Simulation summary

## monoclinic Pd<sub>2</sub>Ni<sub>2</sub>Ti<sub>2</sub>HfAs<sub>4</sub> (Pm)
r2SCAN results
cell volume per atom: 16.0 A^3/atom

## monoclinic AgSbH<sub>2</sub>Cl<sub>8</sub> (C2/m)
r²SCAN+rVV10 results
pressure derivative of the band gap: -37.7 meV/GPa
computed slope of E<sub>g</sub> versus the natural logarithm of volume: 0.45 eV
computed slope of the minimum direct gap vs. ln(V/V<sub>0</sub>): 0.45 eV
bulk modulus: 12.0 GPa